compound & space group & system & method & remark & result \\
\hline
Xe (xenon) & Im-3m, no. 229 & - & LDA & doubtful & harmonic average of the effective mass of holes over crystal directions 1.018 m0 \\
ScNbO4 (scandium niobate) & Cmmm, no. 65 & +0.8% uniaxial strain parallel to [100] & PBEsol & - & harmonic average of the effective mass of holes over crystal directions 2.124 m0; total energy per atom referenced to zero strain 0.893 meV/atom; uniaxial normal stress (compression negative) 3.379 GPa \\
Ac2SiCl2 & P-3m1, no. 164 & - & rev-vdW-DF2 & doubtful & harmonic average of the effective mass of holes over crystal directions 0.994 m0 \\
Si3TeO8 & C2, no. 5 & using the TeSe3O8 cell parameters & HSE06 & doubtful & harmonic average of the effective mass of holes over crystal directions 1.768 m0 \\
PbCaK2Br6 & Fm-3m, no. 225 & - & r2SCAN & - & harmonic average of the effective mass of holes over crystal directions 1.120 m0; median energy of optical excitations 7.476 eV \\
MgPbSe2 & Pmc21, no. 26 & using the PbCdSe2 cell parameters & PBEsol & - & harmonic average of the effective mass of holes over crystal directions 1.006 m0; median energy of optical excitations 4.152 eV \\
SiGeS4 & I-4, no. 82 & ε_biax = -3% in the (100) plane & r2SCAN & - & harmonic average of the effective mass of holes over crystal directions 1.065 m0; total energy per atom referenced to zero strain 10.66 meV/atom; average in-plane stress (tensile positive) -2.493 GPa \\
C6H4BrNO3 & P21/c & at 2 GPa & rVV10 & doubtful & harmonic average of the effective mass of holes over crystal directions 1.062 m0 \\
C4H6O2Se2 & P-1, no. 2 & - & r2SCAN+D4 & - & harmonic average of the effective mass of holes over crystal directions 3.258 m0 \\
Ba2NaRbP2 & P-4m2, no. 115 & - & MS-B86bl & - & harmonic average of the effective mass of holes over crystal directions 1.339 m0 \\
C4H12I4N2 & P-1, no. 2 & - & HLE17 & - & harmonic average of the effective mass of holes over crystal directions 1.833 m0 \\
SrV2O6 & P-31m & - & PBEsol & doubtful & harmonic average of the effective mass of holes over crystal directions 1.105 m0 \\